Computed values

## CH3OH* dissociation into CH3* and OH* on Ir(111) with 2.9 preadsorbed CH2CHCH2 per nm², cell cross-section 1.03 nm^2
rev-vdW-DF2 results
remark: this method missed its lab check on clean surfaces' barriers; the program warned about an electronic state; a lower path, on which other bonds change too, may exist; it binds differently on the clean surface
difference in gas-referenced transition-state energy between the covered and clean surfaces (covered − clean): 0.03 eV

## elementary step Ru(acac)2(CO)2(ads) → Ru(acac)(CO)2(ads) + acac(ads) on CO-precovered Ru(10-15) (5.9 CO/nm²), 1.69 nm² cell, acac: acetylacetonate
RPBE//rev-vdW-DF2 results
remark: the clean surface was searched harder than the layer; DFT didn't follow the whole path; it binds differently on the clean surface; the clean surface's value is doubtful
difference in gas-referenced transition-state energy between the covered and clean surfaces (covered − clean): 2.31 eV